When Ca2Nb2O7 (monoclinic, P21) is measured, the static permittivity is 45 (constant strain, 11 component). Ca2Nb2O7 [Cc] was studied in r2SCAN, where its εs equals 100.2.
Within PBE0, SrBrF5 [No. 11] is found to have an εs of 5.6.
NdGd3Ge4O14 [No. 166] was studied in r2SCAN, with HSE06's ε∞, where its εs equals 17.8.
In experiments on NaNbO3 (Pbcm), the static permittivity is 209 (approximate value). Within r2SCANh, sodium niobate (NaNbO3) [No. 167] is found to have an εs of 14.0.
Within r2SCANh, the gallium selenide Ga2Se5 [No. 87] is found to have an εs of 30.7.
the gadolinium copper titanium oxide Gd2CuTiO6 [No. 26] was studied in r2SCAN+U, with HSE06's ε∞, where its εs equals 16.4.
Rb4NaLu3Ta2O12 [No. 18] was studied in r2SCANh, where its εs equals 14.1.
Li2CaSn2Te4 [R-3m] was studied in r2SCAN+rVV10, where its εs equals 42.0.
the cadmium zinc phosphide CdZnP4 [No. 20] was studied in HSEsol, where its εs equals 16.8.
Within r2SCAN, the magnesium aluminum titanium oxide MgAl2Ti3O10 [No. 2] is found to have an εs of 27.7.
Within r2SCANh, Ba3Ti3O6(BO3)2 [No. 157] is found to have an εs of 26.5.
Hg3CdGa2S2Cl6 [No. 2] was studied in HSEsol, where its εs equals 9.9.
Within r2SCAN, LiCaCuGeS4 [Pc] is found to have an εs of 9.0.
Measurements on SiC (6H, P63mc) find a static permittivity of 9.66 (300 K). 10H-silicon carbide [No. 156] was studied in r2SCAN, where its εs equals 9.9.
Within r2SCAN, monoclinic NaSbS2 [C2/c] is found to have an εs of 24.0.
ZnAl3GeN5 [No. 17] was studied in r2SCAN, where its εs equals 8.7.
the rubidium rhenium oxide Rb3ReO5 [No. 4] was studied in r2SCAN0, where its εs equals 6.3.
Within r2SCAN, with PBEsol's ε∞, Sm6TaO12 [R-3] is found to have an εs of 21.5.
W3Mo2Te6S4 [No. 1] was studied in r2SCAN, where its εs equals 12.6.
Within r2SCANh, NaNb3O5F6 [No. 182] is found to have an εs of 40.3.
ZnBe2N2 [I4/mmm] was studied in r2SCANh, where its εs equals 8.0.
Sb8Se3S9 [P-1] was studied in HSE06+D3, where its εs equals 70.9.
Measurements on PbTiO3 (perovskite, P4mm) find a static permittivity of 200 (approximate value). lead titanate (PbTiO3) [No. 160] was studied in r2SCANh, where its εs equals 192.3.
the scandium tantalum niobium oxide Sc10TaNb9O40 [No. 5] was studied in r2SCAN, where its εs equals 89.9.
Within r2SCAN, BaCa(O2)2 [No. 2] is found to have an εs of 13.8.
In experiments on Al2O3 (R-3c), the static permittivity is 10 (substrate, at 10 GHz). Within r2SCAN0, post-perovskite alumina is found to have an εs of 41.7.
Zr3GeO8 [No. 121] was studied in r2SCAN, where its εs equals 23.1.
Within r2SCAN, with HSE06's ε∞, the titanium tantalum vanadium oxide Ti2Ta3V3O16 [No. 1] is found to have an εs of 63.1.
Within r2SCAN, the magnesium aluminum tantalum nitride Mg2AlTaN4 [No. 31] is found to have an εs of 9.1.
Within r2SCANh, K2CdTiSe4 [I-42m] is found to have an εs of 8.9.
Within r2SCAN, LaYTi2O5S2 [No. 107] is found to have an εs of 61.2.
Within r2SCANh, the zinc zirconium titanium nitride Zn3Zr2TiN6 [No. 157] is found to have an εs of 52.4.